{"formula": "3C-SiC", "sg": "F-43m", "case": "+3.6% uniaxial strain along [110], other dimensions held", "xc": "Tersoff (force field)", "strain energy [meV/atom]": 20.76, "axial stress under uniaxial loading (tensile positive) [GPa]": 17.85}
{"formula": "ordered In0.5Ga0.5P0.75Sb0.25", "sg": "#38", "case": "shear strain of +4.5% between the [001] and [010] directions", "xc": "DFT-PBEsol", "strain energy [meV/atom]": 6.623, "shear stress component [GPa]": 1.903}
{"formula": "zinc-blende indium(III) phosphide", "case": "-1% [110] uniaxial strain", "xc": "PET-OMat-S (machine-learned potential)", "strain energy [meV/atom]": 0.695, "axial stress under uniaxial loading (tensile positive) [GPa]": -0.839}
{"formula": "ordered Sn0.2Ge0.4Si0.4", "sg": "#8", "case": "+1.5% isotropic strain within the (001) plane", "xc": "DFT-r2SCAN", "strain energy [meV/atom]": 4.708, "average of the two in-plane principal stresses (tension taken as positive) [GPa]": 2.155}
{"formula": "ordered Ge0.75Si0.25O2", "sg": "#12", "case": "shear strain of +1.5% between the [100] and [010] directions", "xc": "PET-OMat-S (machine-learned potential)", "strain energy [meV/atom]": 0.977, "shear stress component [GPa]": 2.241}
{"formula": "PbBrI", "sg": "#160", "case": "+1.2% isotropic strain within the (0001) plane", "xc": "rev-vdW-DF2", "strain energy [meV/atom]": 0.835, "average of the two in-plane principal stresses (tension taken as positive) [GPa]": 0.298}
{"formula": "beta-germanium(IV) nitride", "sg": "#176", "case": "+0.75% isotropic strain within the (0001) plane", "xc": "DFT-r2SCAN", "remark": "doubtful: it includes the strain energy of another functional's geometry", "strain energy [meV/atom]": -0.943}
{"formula": "sudburyite (palladium antimonide)", "case": "+3% isotropic strain within the (10-10) plane", "xc": "MACE-MPA-0 (machine-learned potential)", "strain energy [meV/atom]": 11.65, "average of the two in-plane principal stresses (tension taken as positive) [GPa]": 2.823}
{"formula": "Si2CGe", "sg": "P3m1", "case": "+1.5% biaxial strain in the (0001) plane", "xc": "PET-OMAD-S (machine-learned potential)", "strain energy [meV/atom]": 2.814, "average of the two in-plane principal stresses (tension taken as positive) [GPa]": 2.009}
{"formula": "Ga2AsSb", "sg": "P3m1", "case": "+2% biaxial strain in the (0001) plane", "xc": "PET-OMAD-S (machine-learned potential)", "strain energy [meV/atom]": 7.341, "average of the two in-plane principal stresses (tension taken as positive) [GPa]": 2.272}
{"formula": "potassium palladium carbide K2PdC2", "sg": "#164", "case": "+1.2% [0001] uniaxial strain", "xc": "vdW-DF-cx", "strain energy [meV/atom]": 2.785, "axial stress under uniaxial loading (tensile positive) [GPa]": 3.041}
{"formula": "ordered Ta0.4Nb0.6N", "sg": "#187", "case": "-1.5% isotropic strain within the (0001) plane", "xc": "PET-OMat-S (machine-learned potential)", "strain energy [meV/atom]": 12.14, "average of the two in-plane principal stresses (tension taken as positive) [GPa]": -11.94}
{"formula": "γ′-Co3Ta", "case": "-1.5% isotropic strain within the (110) plane", "xc": "CHGNet 0.3.0 (machine-learned potential)", "strain energy [meV/atom]": 5.206, "average of the two in-plane principal stresses (tension taken as positive) [GPa]": -4.496}
{"formula": "gallium(II) telluride (GaTe)", "case": "nanosheet, -2.4% in-plane biaxial strain", "xc": "DFT-PBE", "strain energy [meV/atom]": 10.60, "average in-plane stress (tensile positive) [N/m]": -1.836}
{"formula": "intermetallic Au5CuSn6", "sg": "#164", "case": "-1.6% isotropic strain within the (0001) plane", "xc": "DFT-PBEsol", "remark": "doubtful", "strain energy [meV/atom]": 5.936}
{"formula": "GaAlN2", "sg": "P3m1", "case": "+1.5% biaxial strain in the (10-10) plane", "xc": "DFT-PBEsol", "strain energy [meV/atom]": 5.828, "average of the two in-plane principal stresses (tension taken as positive) [GPa]": 5.713}
{"formula": "SnGe4Si", "sg": "Imm2", "case": "-2% biaxial strain in the (001) plane", "xc": "DFT-PBEsol", "remark": "doubtful", "strain energy [meV/atom]": 7.378}
{"formula": "MnP-type nickel monosilicide", "sg": "#62", "case": "+2% isotropic strain within the (001) plane", "xc": "PET-OMat-S (machine-learned potential)", "strain energy [meV/atom]": 6.856, "average of the two in-plane principal stresses (tension taken as positive) [GPa]": 4.488}
{"formula": "intermetallic Fe2Ni", "sg": "#139", "case": "-0.8% isotropic strain within the (001) plane", "xc": "MACE-MPA-0 (machine-learned potential)", "strain energy [meV/atom]": 1.008, "average of the two in-plane principal stresses (tension taken as positive) [GPa]": -1.776}
{"formula": "lead tin selenide Pb4SnSe5", "sg": "#139", "case": "+3% isotropic strain within the (001) plane", "xc": "GFN1-xTB (tight binding)", "strain energy [meV/atom]": 38.34, "average of the two in-plane principal stresses (tension taken as positive) [GPa]": 7.537}
{"formula": "ordered Hf0.5Zr0.5O2", "sg": "#115", "case": "[001] axis strained by +3.6%, remaining dimensions unchanged", "xc": "revPBE", "strain energy [meV/atom]": 9.524, "axial stress under uniaxial loading (tensile positive) [GPa]": 6.745}
{"formula": "Ge2SeTe", "sg": "Cm", "case": "+2% biaxial strain in the (010) plane, other dimensions held", "xc": "DFT (LDA)", "strain energy [meV/atom]": 6.290, "average of the two in-plane principal stresses (tension taken as positive) [GPa]": 1.992}
{"formula": "ordered CdS0.25Se0.25Te0.5", "sg": "#160", "case": "+3% isotropic strain within the (0001) plane", "xc": "DFT-PBE", "strain energy [meV/atom]": 11.60, "average of the two in-plane principal stresses (tension taken as positive) [GPa]": 2.004}
{"formula": "ordered WSe1.5S0.5", "sg": "#8", "case": "+2.4% (001) biaxial strain, out-of-plane dimension fixed", "xc": "rev-vdW-DF2", "strain energy [meV/atom]": 15.61, "average of the two in-plane principal stresses (tension taken as positive) [GPa]": 5.282}
{"formula": "ordered SrHf0.5Ti0.5O3", "sg": "#87", "case": "+3% isotropic strain within the (001) plane", "xc": "MACE-MPA-0 (machine-learned potential)", "strain energy [meV/atom]": 20.22, "average of the two in-plane principal stresses (tension taken as positive) [GPa]": 7.933}
{"formula": "MoSeTe", "sg": "#186", "case": "+1.5% isotropic strain within the (0001) plane", "xc": "rev-vdW-DF2", "strain energy [meV/atom]": 5.270, "average of the two in-plane principal stresses (tension taken as positive) [GPa]": 2.503}
{"formula": "ordered Ge0.25Si0.75O2", "sg": "#47", "case": "-1% [001] uniaxial strain", "xc": "CHGNet 0.3.0+D3(BJ) (machine-learned potential)", "strain energy [meV/atom]": 1.229, "axial stress under uniaxial loading (tensile positive) [GPa]": -4.823}
{"formula": "vacancy-ordered double perovskite rubidium hexabromostannate", "sg": "#225", "case": "+3% (110) biaxial strain, out-of-plane dimension fixed", "xc": "PET-OMat-S+D3(BJ) (machine-learned potential)", "strain energy [meV/atom]": 5.528, "average of the two in-plane principal stresses (tension taken as positive) [GPa]": 0.781}
{"formula": "rock-salt tin monoselenide", "case": "-2.4% isotropic strain within the (110) plane", "xc": "PET-OMat-S (machine-learned potential)", "strain energy [meV/atom]": 8.296, "average of the two in-plane principal stresses (tension taken as positive) [GPa]": -2.084}
{"formula": "ordered W0.75Mo0.25Se1.75Te0.25", "sg": "#156", "case": "+3% [1-100] uniaxial strain", "xc": "rev-vdW-DF2", "strain energy [meV/atom]": 9.084, "axial stress under uniaxial loading (tensile positive) [GPa]": 4.667}
{"formula": "ordered Ge0.625Si0.375", "sg": "#8", "case": "+3% (001) biaxial strain, out-of-plane dimension fixed", "xc": "DFT-r2SCAN", "remark": "doubtful", "strain energy [meV/atom]": 22.35}
{"formula": "polar orthorhombic hafnia", "sg": "#29", "case": "-1.2% isotropic strain within the (001) plane", "xc": "RPBE", "strain energy [meV/atom]": 4.536, "average of the two in-plane principal stresses (tension taken as positive) [GPa]": -5.050}